Computed values

We ran BLYP on a (0 1 0)-oriented Mg2S4SeZn3 surface (Imm2, No. 44) (slab thickness = 7.8 Å) (remark: doubtful: it includes the strain energy of another functional's geometry) and found that its surface energy per unit area is 0.4 J m-2.
We ran r²SCAN on the neutral Co vacancy in CCo2Sc (P6222, No. 180) (36-atom supercell) and found that its average outward relaxation of the first-neighbor shell around the defect is 0.142 Å and its maximum host-atom displacement is 0.205 Å.
When Sb substituting for Bi in La4Bi2AsN2 (C2/m) (1 in 6) is calculated with r²SCAN, the cell parameter a is 16.43 Å, the lattice constant b is 4.242 Å, the unit-cell parameter c is 9.242 Å, the mean distance between the dopant and the closest atom is 2.868 Å and the per-atom volume change ΔV/V_0 is -0.361 %.
When the (11-20) surface of Mo2AlC (R3m) (6.0 Å film) is calculated with r²SCAN, the mean nearest-neighbor separation is 2.189 Å, the vertical distance between the film's topmost and bottommost nuclei is 4.805 Å and the minimum interatomic distance is 1.975 Å.
We ran mTASK on an isolated sheet of ordered ReS0.5Te1.5 (P-1, No. 2) (2 ML) and found that its ionization energy is 4.7 eV.
When a (0 1 0)-oriented KNaPdS2 surface (Cmc21, No. 36) (slab thickness = 22.0 Å) is calculated with PET-OMat-S (machine-learned potential), the surface energy per unit area is 0.5 J m-2.
When substitutional Bi on the Mo site (site 3 of 3) in a sheet of Mo3S2Se8W2 (1 out of 6) is calculated with LDA, the WF is 5.2 eV.
We ran r²SCAN on a (1 1 0)-oriented CoCrTi2 surface (P4/mmm, No. 123) (slab thickness = 6.3 Å) (remark: doubtful) and found that its surface energy per unit area is 2.0 J m-2.
We ran PBEsol on a (1 0 0)-oriented FeIrPt6 surface (I4/mmm, No. 139) (slab thickness = 9.6 Å) and found that its WF is 5.6 eV.
When AlHf4InPt4Sb2 (I-4, No. 82) is calculated with vdW-DF-cx, the harmonic average of the effective mass of holes over crystal directions is 0.574 mₑ.
We ran PBEsol on substitutional Ge on the Mg site in rock-salt MgO (1 out of 27) and found that its substitution energy is 5.0 eV.
When substitutional S on the B site (site 2 of 2) in rhombohedral B2Mo (1 out of 16) is calculated with HSE06 (remark: doubtful: it includes the strain energy of another functional's geometry), the substitution energy is 6.3 eV.